Calculated properties

Formula	Space group	System	lab value	Theory	Result
GaIn₃PAs₃	Amm2	neutral arsenic vacancy (next to 2 Ga and 2 In), periodic cell with 32 atoms	-	LDA	calculated largest E_g near the Fermi energy 0.291 eV; calculated E_LUMO − E_HOMO 0.000 eV
As₂Te₃	C2/m	neutral tellurium vacancy (site 1 of 3), periodic cell with 30 atoms	undoped As2Te3 (monoclinic, C2/m): band gap = 1.0 eV (0 K)	PBE+D3(BJ)	calculated largest E_g near the Fermi energy 0.244 eV
SnGeSe2	Pmn21	neutral Sn-on-Ge antisite, 32-atom cell	-	HSE06@PBE	calculated largest E_g near the Fermi energy 1.155 eV; calculated E_LUMO − E_HOMO 1.155 eV
SbSeBr	Pnma	-	band gap = 1.84 eV (SbSI type)	HSE06@PBE	calculated largest E_g near the Fermi energy 1.910 eV; calculated E_LUMO − E_HOMO 1.910 eV